With r²SCAN+rVV10, we obtain for Rb2PbZrSe4 in P2/m a hole eff. mass (4° from a) of 0.23 m₀, a hole effective mass along the b axis of 0.41 m₀ and an effective mass of holes at 4° to the ab-plane normal of 2.5 m₀.

Calculations on La₃YS₆ in R-3 with r²SCAN+rVV10 yield a hole effective mass mh* in the (001) plane of 1.7 m₀ and a hole eff. mass (c direction) of 5.9 m₀.

With r²SCAN+U+rVV10, we obtain for Li2TlCrBr6 in R3 a hole effective mass mh* in the (001) plane of 2.4 m₀ and a hole eff. mass (c direction) of 8.3 m₀.

Calculations on InVO₂(SeO₃)₂ in Pm with DFT (r2SCAN) yield a hole effective mass along the b axis of 2.0 m₀, a m* of holes at 4° from the normal to (100) of 4.2 m₀ and a m* of holes at 4° from the c-axis of 5.3 m₀.

Calculations on Bi₂NiGaO₆ in R3 with r²SCAN+U yield a hole effective mass mh* in the (001) plane of 8.3 m₀ and a hole eff. mass (c direction) of 2.6 m₀.

Calculations on Tl₂WI₂Cl₄ in C2/m with r²SCAN+U+rVV10 yield a m* of holes at 2° from the c-axis of 0.43 m₀, a hole effective mass along the b axis of 4.0 m₀ and a m* of holes at 2° from the normal to (100) of 12 m₀.

With DFT (r2SCAN), we obtain for Zn₄AsNI₂ in I-4 a hole effective mass mh* in the (001) plane of 0.67 m₀ and a hole eff. mass (c direction) of 1.0 m₀.

Calculations on K₂GeP₂ in Ibam with r²SCAN+rVV10 yield a hole eff. mass (c direction) of 0.59 m₀, a hole effective mass along the b axis of 2.3 m₀ and a mh* along a of 8.1 m₀.

Calculations on C₂H₁₂B₂N₂ in P2₁/c with r²SCAN+rVV10 yield a hole eff. mass (11° from a) of 2.4 m₀, a hole effective mass along the b axis of 3.2 m₀ and an effective mass of holes at 11° to the ab-plane normal of 3.5 m₀.

With DFT (r2SCAN), we obtain for ν-DyBO3 in P-1 a hole mass along an axis tilted 4° from [1−1−1] of 1.3 m₀, a hole mass along an axis tilted 3° from [01−1] of 2.8 m₀ and a hole mass along an axis tilted 20° from [111] of 11 m₀.

With r²SCAN+rVV10, we obtain for BiZnO₂I in P2₁/m a hole effective mass along the b axis of 0.53 m₀ and a hole eff. mass (c direction) of 1.9 m₀.

Calculations on RbP7 in Pbcm with r²SCAN+rVV10 yield a hole eff. mass (c direction) of 0.44 m₀, a hole effective mass along the b axis of 1.3 m₀ and a mh* along a of 1.9 m₀.